Simulation summary

With RPBE//rev-vdW-DF2, we obtain for nitrogen adatom on CO-precovered rhodium (111) (9.9 × 10¹⁴ CO per cm²) (1.01 nm² cell) (remark: the same calculation in rev-vdW-DF2 missed its lab check on clean surfaces) a formation energy (against NH3(g) and H2(g)) of 1.53 eV and a change in adsorption energy from the clean surface (positive if weaker) of 0.77 eV.
With r2SCAN+rVV10//rev-vdW-DF2, we obtain for CHC(O)CCO adsorbed on Ir(100) (remark: the same calculation in rev-vdW-DF2 missed its lab check) a formation energy (against CH4(g), H2O(g) and H2(g)) of 5.43 eV.